formula; space group; case; functional; remark; E_f [eV]
monoclinic BaThP2O8; C2/c; neutral Th on the Ba site, 48-atom cell, from the pure elements; hybrid DFT (HSE06); -; 5.54
trigonal Sc4Ga2CN; P-3m1; neutral H at an interstitial site, 32-atom cell, from the pure elements; PET-OMAD-S (machine-learned potential); -; -0.41
trigonal Ru2Ni5Ge2Si2; P3m1; neutral missing Ni atom (next to 3 Ge, 5 Ni, 3 Ru and 3 Si), 33-atom cell, from the pure elements; DFT-PBEsol; -; 1.26
orthorhombic Au13Cu3; Amm2; neutral missing Cu atom (next to 10 Au and 2 Cu), 32-atom cell, Cu-rich; r2SCAN+SOC; doubtful: it includes the strain energy of another functional's geometry; 0.53
orthorhombic BaAg2AlSe4; I222; neutral Ag on the Al site, 32-atom cell, from the pure elements; SCAN+rVV10; doubtful: it includes the strain energy of another functional's geometry; 3.81
monoclinic In7GaAs6Sb2; Pm; neutral missing In atom (site 2 of 7), 32-atom cell, from the pure elements; DFT (LDA); doubtful; 2.32
rhombohedral Ra2AsI; R-3m; neutral I interstitial, 28-atom cell, from the pure elements; rev-vdW-DF2; doubtful: it includes the strain energy of another functional's geometry; -0.58
monoclinic Cd7HgS7Se; Cm; neutral missing S atom (site 4 of 5), 32-atom cell, from the pure elements; hybrid DFT (HSE06); doubtful: it includes the strain energy of another functional's geometry; 2.97
orthorhombic Sc3Fe4Ge2Si2; Immm; neutral missing Sc atom (6-fold site), 33-atom cell, from the pure elements; hybrid DFT (HSE06); "not the ground state; doubtful: it includes the strain energy of another functional's geometry"; 3.85
PuSi2; P6/mmm; neutral Pu vacancy, 36-atom cell, Pu-rich; DFT (r2SCAN); "not the ground state; doubtful: it includes the strain energy of another functional's geometry"; 2.97
CdSnZnO3; P21/m; neutral Zn-on-Cd antisite, 24-atom cell, from the pure elements; r2SCAN+D3(BJ); -; 0.12
tetragonal Sc2FeAu; P4/mmm; neutral missing Fe atom, 32-atom cell, from the pure elements; r2SCAN+rVV10; -; 0.35
orthorhombic CaPbHf2O6; Imm2; neutral missing O atom (site 1 of 3), 40-atom cell, from the pure elements; SevenNet-l3i5 (machine-learned potential); -; 6.47
tetragonal Ba2S; P4/nmm; neutral N at an interstitial site, 24-atom cell, Ba-rich; r2SCAN+SOC; -; -1.70
triclinic Y6Si2SbTe3; P-1; neutral missing Te atom (site 2 of 2), 36-atom cell, from the pure elements; hybrid DFT (HSE06); doubtful: it includes the strain energy of another functional's geometry; 4.27
rhombohedral NaN3; R-3m; neutral Na interstitial, 32-atom cell, N-rich; hybrid DFT (HSE06); doubtful: it includes the strain energy of another functional's geometry; 2.26
tetragonal CaPdRhGe2; I-4m2; neutral missing Pd atom, 25-atom cell, from the pure elements; PET-OMat-S (machine-learned potential); -; 1.00
InGaAlP3; Pm; neutral In-on-Al antisite (site 2 of 2), 24-atom cell, from the pure elements; hybrid DFT (HSE06); doubtful: it includes the strain energy of another functional's geometry; 0.84
tetragonal MnPt5P; P4/mmm; neutral N at an interstitial site, 28-atom cell, from the pure elements; vdW-DF2; doubtful: it includes the strain energy of another functional's geometry; 3.84
orthorhombic InGaAl2P4; P222_1; neutral missing P atom (next to 2 Al, 1 Ga and 1 In), 32-atom cell, from the pure elements; hybrid DFT (HSE06); doubtful: it includes the strain energy of another functional's geometry; 3.71
monoclinic TiSn2PtSe8; P2/m; neutral Pt on the Se site (next to 2 Sn and 1 Ti), 24-atom cell, from the pure elements; BEEF-vdW; doubtful: it includes the strain energy of another functional's geometry; 0.66
monoclinic Hf2Au8Zn; C2/m; neutral Zn interstitial, 33-atom cell, from the pure elements; DFT-PBEsol; -; 0.41
rhombohedral Cd4Zn3Se2Te5; R3m; neutral missing Zn atom (site 1 of 3), 42-atom cell, from the pure elements; r2SCAN+rVV10; doubtful: it includes the strain energy of another functional's geometry; 2.67
monoclinic Li5IrO4; C2/m; neutral missing Li atom (site 2 of 3), 30-atom cell, from the pure elements; DFT (r2SCAN); doubtful: it includes the strain energy of another functional's geometry; 2.61